Calculated properties

Formula, Symmetry, Case, Theory, Remark, ¹¹⁵In isotropic hyperfine constant [MHz], Axial hyperfine parameter b for indium-115 (with A∥ = a + 2b) [MHz]
bixbyite In2O3, -, "substitutional molybdenum on the indium site neighboring the fluorine interstitial, charge +1, spin 1/2, on the In site with 6 O at a mean 2.19 Å, about C1 symmetry, nucleus: In with 6 O at 2.13 to 2.22 Å, 3.42 Å from the atom with the most spin", DD-PBE0 on HSE06 geometries, the isotropic part lacks core polarization, 135, 2.05
zincblende InP, -, "phosphorus-on-indium antisite, charge +1, spin 1/2, about C3v symmetry, nucleus: In with 4 P at 2.55 to 2.57 Å, 2.57 Å from the atom with the most spin, mean of 3 alike", DD-PBE0 on HSE06 geometries, "its structure isn't quite that of the measured centre; rough, as it's sensitive to the k-mesh; the isotropic part lacks core polarization", 5.88, 5.08
beta-Ga2O3, C2/m, "In on Ga's site next to S on O's site, charge +1, spin 1/2, on the O site with 3 Ga at a mean 1.91 Å and the Ga site with 6 O at a mean 2.00 Å, about C1 symmetry, nucleus: In with 5 O at 2.06 to 2.18 Å and 1 S at 2.53 Å, part of the defect, 2.53 Å from the atom with the most spin", r²SCAN on HSE06 geometries, this charge is never the stable one; the isotropic part lacks core polarization, 36.2, 21.1
InGaZnO4, "P2/m, No. 10", "substitutional cobalt on the gallium site, Ga and Zn ordered in rows, charge -1, spin 3/2, about Cs symmetry, nucleus: In with 6 O at 2.15 to 2.22 Å, 3.6 Å from the atom with the most spin, mean of 2 alike", r²SCAN on HSE06 geometries, "rough, as it's sensitive to the k-mesh; the isotropic part lacks core polarization", 6.30, 0.49